Computed values

When ordered Mg0.6Zn0.4Se in #12 is calculated with MS0, the directionally averaged hole effective mass (harmonic mean) is 0.419 m0.
We ran r²SCAN on Cl4CsK2Tl in #10 and found that its directionally averaged hole effective mass (harmonic mean) is 1.847 m0.
When CN2Zn in #166 is calculated with vdW-DF-cx (remark: doubtful), the directionally averaged hole effective mass (harmonic mean) is 0.858 m0.
We ran PBEsol on CsHIORb in #8 (remark: doubtful) and found that its directionally averaged hole effective mass (harmonic mean) is 3.091 m0.
We ran BEEF-vdW on Ag2ZnSiSSe3 in Cm and found that its directionally averaged hole effective mass (harmonic mean) is 0.800 m0.
When Br4HfN4Ti3 in #6 is calculated with MGGAC, the directionally averaged hole effective mass (harmonic mean) is 1.103 m0.
When Ge2PbPt3Ti3 in #119 is calculated with PBEsol, the directionally averaged hole effective mass (harmonic mean) is 0.621 m0, the arithmetic mean of the Voigt and Reuss shear moduli is 57.56 GPa, the Young's modulus (Voigt–Reuss–Hill average) is 153.7 GPa, the second-order elastic constant C11 is 243.0 GPa and the second-order elastic constant C12 is 95.66 GPa.
We ran PBEsol on HgP2 in #33 and found that its directionally averaged hole effective mass (harmonic mean) is 0.422 m0, its arithmetic mean of the Voigt and Reuss shear moduli is 32.50 GPa, its Young's modulus (Voigt–Reuss–Hill average) is 83.73 GPa, its Poisson's ratio (Voigt–Reuss–Hill average) is 0.288 and its polycrystalline longitudinal sound velocity is 4.116 km/s.
We ran LDA on Be2PN3 in Cmc21 and found that its directionally averaged hole effective mass (harmonic mean) is 0.967 m0.
When Pb3S3SeSn in #160 is calculated with r²SCAN, the directionally averaged hole effective mass (harmonic mean) is 0.114 m0.
When Ge5SSe3Te in #160 is calculated with r²SCAN, the directionally averaged hole effective mass (harmonic mean) is 0.415 m0.
We ran r²SCAN on Be2Cd2Te5Zn in #160 and found that its directionally averaged hole effective mass (harmonic mean) is 0.322 m0.
We ran PBEsol on AgBr3Mg in #148 and found that its directionally averaged hole effective mass (harmonic mean) is 1.112 m0, its arithmetic mean of the Voigt and Reuss shear moduli is 6.41 GPa, its Young's modulus (Voigt–Reuss–Hill average) is 17.01 GPa, its second-order elastic constant C11 is 51.90 GPa and its second-order elastic constant C12 is 25.82 GPa.
We ran SCAN+rVV10 on La2OSTe in #46 and found that its directionally averaged hole effective mass (harmonic mean) is 0.544 m0 and its ΔH_mix relative to La2OS2 (Ibam) and La2OTe2 (Ibam) is 61.44 meV per atom.
When AlC3NSn3 in #6 is calculated with LDA, the directionally averaged hole effective mass (harmonic mean) is 0.424 m0.
We ran r2SCAN+rVV10 on CaAg2SiSTe3 in Cm and found that its directionally averaged hole effective mass (harmonic mean) is 0.483 m0.